Crystal & System & Functional & Remark & Result \\
\hline
the reaction N2H4* → NH2NH* + H* on Mo(110) precovered with 6.2 I per nm² & 1.12 nm² cell & harmonic transition-state theory on rev-vdW-DF2 & this method missed its lab check on clean surfaces' barriers; any barrier to entering the layer is left out & log10 of the reaction probability per collision from the gas (300 °C, if the layer doesn't block it) -0.4 \\
HCOOH* → COOH* + H* on Ru(0001) already carrying 5.9 × 10¹⁴ Cl adatoms/cm² & 1.02 nm² of surface per periodic cell & harmonic transition-state theory on RPBE//rev-vdW-DF2 & any barrier to entering the layer is left out & log10 of the reaction probability per collision from the gas (300 °C, if the layer doesn't block it) -11.5 \\
reaction Rh(MeCp)(chd)* → Rh(MeCp)* + chd* on Rh(211) precovered with 1.7 (MeCp) per nm² & 1.78 nm² cell, chd: 1,3-cyclohexadiene & harmonic transition-state theory on rev-vdW-DF2 & this method missed its lab check on clean surfaces' barriers; the layer has a lower arrangement that the search missed; DFT didn't follow the whole path; may be too fast, as any rise to the separated fragments isn't counted & log10 of the reaction probability per collision from the gas (300 °C, if the layer doesn't block it) 0.0 \\
reaction Ir(Me-amd)(CO)2* → Ir(Me-amd)(CO)* + CO* on Ir(111) precovered with 11.2 Al per nm² & 1.61 nm² cell, Me-amd: N,N'-dimethylacetamidinate & harmonic transition-state theory on optB88-vdW//rev-vdW-DF2 & the same calculation in rev-vdW-DF2 missed its lab check on clean surfaces' barriers; the barrier may be far too high, as the path may not begin at the reactant's lowest pose; the surface itself rearranges; the search may have missed a lower arrangement of the layer; may be too fast, as any rise to the separated fragments isn't counted & log10 of the reaction probability per collision from the gas (300 °C) 0.0 \\